First-principles data

r2SCAN meta-GGA predicts that a free-standing [001] nanowire (d = 1.54 nm) of HfSi₂ (Cmcm) (42 atoms/cell, cell formula Hf₁₄Si₂₈, 300 K, I ∥ wire axis, site-projected within atomic spheres) (remark: partly reconstructed from the ideal cut) has a proportion of the total ballistic conductance G_bal on atoms with reduced coordination of 64.0 %.
r2SCAN+rVV10 gives the reaction Me* + H* → CH4 (ligand's removal by adsorbed hydrogen; following CH4 → Me* + H*) on pristine Co(0001) surface (slab model with a 0.84 nm² lateral cell) a ΔZPE‡ of -0.03 eV and a change in zero-point energy on reaction to the separated products of 0.09 eV.
optB88-vdW//rev-vdW-DF2 predicts that SiH₃CH₃* dissociation to SiH₂CH₃* + H* over F-precovered (15.4 nm⁻²), Si-terminated C54-TiSi₂(111) (slab area 1.36 × 10⁻¹⁴ cm² per cell) (remark: the same calculation in rev-vdW-DF2 missed its lab check on clean surfaces' barriers; the layer has a lower arrangement that the search missed; the surface itself rearranges; counts from the reactant's rearranged layer; the top may be too high, as its layer is in a higher form than the reactant's; may include a further rebuilding of the surface; it binds differently on the clean surface; the clean surface's value is doubtful) has a change in transition-state energy from the clean surface, with both energies relative to the gas of 2.02 eV.
HSE06 hybrid DFT gives Zr on Al's site next to a vacancy of Al in wurtzite AlN (P63mc) (charge 0, spin 1, about Cs symmetry, nucleus: N with 3 Al at 1.87 to 1.89 Å, with the most spin, mean of 2 alike) a PAW-sphere p spin population of the atom of 0.525 electrons.
collision-limit rate theory on ωB97M-V//ωB97X-D3(BJ) predicts that the gas-phase ligand exchange YCp3 + AlH3 → YHCp2 + AlH2Cp (remark: not checked against measurements; no saddle was found, and the real rate may be far lower) has a log10 of the upper-bound bimolecular rate constant in cm³/(molecule·s) at 100 °C (high-pressure limit) of -19.2, a log10 of the upper-bound bimolecular rate constant in cm³/(molecule·s) at 200 °C (high-pressure limit) of -16.3, a log10 of the upper-bound bimolecular rate constant in cm³/(molecule·s) at 300 °C (high-pressure limit) of -14.4 and a log10 of the upper-bound bimolecular rate constant in cm³/(molecule·s) at 400 °C (high-pressure limit) of -13.0.
r2SCAN meta-GGA predicts that an In atom (bonded to 4 O; 3.68 Å from the defect) at an O vacancy holding two H (charge +2; as one H on metal and a hydroxyl; the missing O was bonded to 1 In and 3 Zn; nearest metals Zn at 1.7 Å, In at 1.9 Å, Zn at 2.2 Å, Zn at 2.7 Å and In at 3.3 Å) in amorphous In-Zn-O with In:Zn = 1:2 (remark: not checked against measurements; a learned potential made the glass; without the cell's charged background, about 0.2 eV higher per unit of positive charge; with the core hole its sign may differ) has an In 1s binding energy shift in the initial-state approximation, relative to the In mean in the pristine film of 0.23 eV and an initial-state In 1s core-level shift (CLS) from the same atom's binding energy in the pristine structure of 0.08 eV.
HSE06 hybrid DFT gives the Ti–Zr complex (TiHf–ZrHf) in HfO₂ (Pca2₁) (charge -2, spin 1, about C1 symmetry, nucleus: Zr with 7 O at 2.03 to 2.35 Å, part of the defect, 3.67 Å from the atom with the most spin) (remark: hardly checked against measurements for such a metal; the isotropic part is numerically unsure by about 3 MHz; the electron may be partly the host's own; the isotropic part lacks core polarization) an isotropic hyperfine parameter a for zirconium-91 of 1.29 MHz.
HSE06 on r2SCAN geometries gives a Ga atom (neighbours O at 1.82, 1.84 and 1.87 Å; nearest metal Ga at 2.54 Å; 1.95 Å from the defect) with the most spin in its sphere at an O vacancy holding one H (charge 0; as H on metal; the missing O was bonded to 3 Ga; nearest metals Ga at 1.6 Å, Ga at 2.0 Å, Ga at 2.1 Å, Zn at 3.2 Å and Zn at 3.3 Å) in amorphous Ga-Zn oxide (Ga:Zn = 1:1) (remark: not checked against measurements; a learned potential made the glass; it may ionize in a larger cell; this method's Ga and In couplings were 30 to 70% too small in two measured radicals; the isotropic part lacks core polarization; this form is never the stable one in HSE06) an a_iso for ⁶⁹Ga of 1689 MHz, a principal value of A(⁶⁹Ga) with the smallest magnitude of 1620 MHz, a ⁶⁹Ga HFC tensor principal value of intermediate magnitude of 1621 MHz and a gallium-69 principal hyperfine parameter A of largest magnitude of 1825 MHz.